| Formula | Space group | Theory | Enthalpy of mixing ΔH_mix from the P-3m1 end members SrCd2N2 and BaCd2N2 [meV atom⁻¹] |
|---|---|---|---|
| Ba2SrCd6N6 | No. 162 | N12 | 7.731 |